First-principles data

a shorted capacitor of polar (Pca21) ZrO2 (111) between Pt(111) electrodes, 6 cation planes thick, fcc Pt strained to fit the film, abrupt single-domain model, polarization counted from cubic fluorite, planes counted from the interface that the polarization points away from by r2SCAN+rVV10 (remark: not checked against measurements) -> out-of-plane polar off-centering of cations relative to anions in cation plane 1 0.12 angstrom, out-of-plane polar off-centering of cations relative to anions in cation plane 2 0.17 angstrom, out-of-plane polar off-centering of cations relative to anions in cation plane 3 0.16 angstrom, out-of-plane polar off-centering of cations relative to anions in cation plane 4 0.17 angstrom, out-of-plane polar off-centering of cations relative to anions in cation plane 5 0.16 angstrom, out-of-plane polar off-centering of cations relative to anions in cation plane 6 0.23 angstrom
a shorted capacitor of polar (Pca21) Hf0.5Zr0.5O2 (111) between Rh(111) electrodes, 6 cation planes thick, ordered alloy, fcc Rh strained to fit the film, abrupt single-domain model, polarization counted from cubic fluorite, polarized from bottom to top, with one O vacancy just under cation plane 3 from the bottom (by its place in the cubic fluorite), on a site that is fourfold in the bulk, one per 45 Å², neutral cell, planes counted from the interface that the polarization points away from by r2SCAN+rVV10 (remark: not checked against measurements) -> out-of-plane polar off-centering of cations relative to anions in cation plane 1 0.10 angstrom, out-of-plane polar off-centering of cations relative to anions in cation plane 2 0.13 angstrom, out-of-plane polar off-centering of cations relative to anions in cation plane 3 0.21 angstrom, out-of-plane polar off-centering of cations relative to anions in cation plane 4 0.20 angstrom, out-of-plane polar off-centering of cations relative to anions in cation plane 5 0.20 angstrom, out-of-plane polar off-centering of cations relative to anions in cation plane 6 0.27 angstrom
short-circuited MoSi2(110)/wurtzite AlN(0001)/MoSi2(110) capacitor, 8 cation planes thick, tetragonal MoSi2 strained to fit the film, abrupt single-domain model, planes counted from the interface that the polarization points away from by r2SCAN+rVV10 (remark: not checked against measurements; an electrode reconstructed) -> out-of-plane polar off-centering of cations relative to anions in cation plane 1 0.57 angstrom, out-of-plane polar off-centering of cations relative to anions in cation plane 2 0.59 angstrom, out-of-plane polar off-centering of cations relative to anions in cation plane 3 0.59 angstrom, out-of-plane polar off-centering of cations relative to anions in cation plane 4 0.59 angstrom, out-of-plane polar off-centering of cations relative to anions in cation plane 5 0.59 angstrom, out-of-plane polar off-centering of cations relative to anions in cation plane 6 0.59 angstrom
MFM capacitor at 0 V (ferroelectric: tetragonal P4mm PbZr0.5Ti0.5O3 (001), both electrodes: Cu (001)), 17 cation planes thick, ending in PbO, ordered alloy, fcc Cu strained to fit the film, single domain, planes counted from the interface that the polarization points away from by r2SCAN+rVV10 (remark: not checked against measurements; an interface reacted) -> out-of-plane polar off-centering of cations relative to anions in cation plane 1 0.90 angstrom, out-of-plane polar off-centering of cations relative to anions in cation plane 2 0.38 angstrom, out-of-plane polar off-centering of cations relative to anions in cation plane 3 0.47 angstrom, out-of-plane polar off-centering of cations relative to anions in cation plane 4 0.35 angstrom, out-of-plane polar off-centering of cations relative to anions in cation plane 5 0.48 angstrom, out-of-plane polar off-centering of cations relative to anions in cation plane 6 0.36 angstrom
short-circuited metal-insulator-metal stack of hexagonal wurtzite Al0.67Sc0.33N(0001) with RuO2-terminated SrRuO3(001) on both sides, 8 cation planes thick, ordered alloy with zigzag chains of the rarer cation, cubic perovskite SrRuO3 strained to fit the film, single domain, planes counted from the interface that the polarization points away from by r2SCAN+rVV10 (remark: not checked against measurements; the electrode is strained by up to 6.2%; an electrode reconstructed; an interface reacted) -> out-of-plane polar off-centering of cations relative to anions in cation plane 1 0.78 angstrom, out-of-plane polar off-centering of cations relative to anions in cation plane 2 0.45 angstrom, out-of-plane polar off-centering of cations relative to anions in cation plane 3 0.44 angstrom, out-of-plane polar off-centering of cations relative to anions in cation plane 4 0.44 angstrom, out-of-plane polar off-centering of cations relative to anions in cation plane 5 0.45 angstrom, out-of-plane polar off-centering of cations relative to anions in cation plane 6 0.45 angstrom
shorted metal-ferroelectric-metal structure of Pca2_1 Hf0.5Zr0.5O2(111) with Ru(0001) as top and bottom electrodes, 6 cation planes thick, ordered alloy, hcp Ru strained to fit the film, abrupt single-domain model, polarization counted from cubic fluorite, with Nb in place of all the outermost cations and 1/2 O added for each outermost cation at its top interface, polarized toward the top interface, planes counted from the interface that the polarization points away from by r2SCAN+rVV10 (remark: not checked against measurements; the film became distorted at an interface) -> out-of-plane polar off-centering of cations relative to anions in cation plane 1 0.16 angstrom, out-of-plane polar off-centering of cations relative to anions in cation plane 2 0.19 angstrom, out-of-plane polar off-centering of cations relative to anions in cation plane 3 0.18 angstrom, out-of-plane polar off-centering of cations relative to anions in cation plane 4 0.19 angstrom, out-of-plane polar off-centering of cations relative to anions in cation plane 5 0.19 angstrom, out-of-plane polar off-centering of cations relative to anions in cation plane 6 0.37 angstrom
(001)-oriented SrRuO3/P4mm-BaTiO3/SrRuO3 heterostructure with RuO2-terminated electrodes under short-circuit boundary conditions, 17 cation layers, BaO-terminated, -3% biaxial strain, cubic perovskite SrRuO3 strained to match the film, abrupt interfaces, single domain, layers numbered from the interface the polarization points away from by r2SCAN+rVV10 (remark: not checked against measurements) -> out-of-plane polar off-centering of cations relative to anions in cation plane 1 0.15 angstrom, out-of-plane polar off-centering of cations relative to anions in cation plane 2 0.18 angstrom, out-of-plane polar off-centering of cations relative to anions in cation plane 3 0.18 angstrom, out-of-plane polar off-centering of cations relative to anions in cation plane 4 0.19 angstrom, out-of-plane polar off-centering of cations relative to anions in cation plane 5 0.18 angstrom, out-of-plane polar off-centering of cations relative to anions in cation plane 6 0.19 angstrom
capacitor at V = 0 (film: wurtzite AlN (0001), both electrodes: TiN (111) with Ti termination), single-domain slab with 12 cation planes, rock-salt-structured TiN strained to match it, abrupt contacts, planes indexed in the direction of the polarization by r2SCAN+rVV10 (remark: not checked against measurements) -> out-of-plane polar off-centering of cations relative to anions in cation plane 1 0.58 angstrom, out-of-plane polar off-centering of cations relative to anions in cation plane 2 0.59 angstrom, out-of-plane polar off-centering of cations relative to anions in cation plane 3 0.59 angstrom, out-of-plane polar off-centering of cations relative to anions in cation plane 4 0.59 angstrom, out-of-plane polar off-centering of cations relative to anions in cation plane 5 0.59 angstrom, out-of-plane polar off-centering of cations relative to anions in cation plane 6 0.59 angstrom